Computed values

| formula | symmetry | system | functional | remark | result |
|---|---|---|---|---|---|
| monoclinic AgCuBi2S2Te2 | C2 | - | HISS | - | theoretical direct band gap 1.057 eV |
| trigonal InSiS3 | P-31m | +1% (0001) biaxial strain | HSE06+D3 | - | theoretical energy band gap 2.22 eV |
| tetragonal AgAl | P4mm | - | r2SCAN+rVV10 | - | N(E) within ~0.2 eV of EF 0.317 states/eV per atom |
| rhombohedral In3Al4P7 | R3m | [1-100] axis strained uniaxially by +2.4% | PBEsol+D3(BJ) | - | volume per atom 22.4 Å^3/atom |
| rhombohedral HIrS2 | R3m | - | MACE-MPA-0 (machine-learned potential) | doubtful: it relaxed to a cell whose proportions differ from the given one's by over 8% | volume per atom 18.3 Å^3/atom |
| orthorhombic Ga2AlSb3 | Cmc2_1 | - | HISS | - | theoretical energy band gap 1.24 eV |
| Ba3Se2Te | P-3m1 | on the lattice of Sr3Se2Te | DD-RSH-CAM | - | theoretical direct band gap 2.675 eV |
| Mg6NiPtPd4 | I4/mmm | +1.6% uniaxial strain along [001], other dimensions held | DFT-r2SCAN | - | lowest q = 0 optical phonon frequency ν_opt (minus sign if imaginary) 80.14 cm-1 |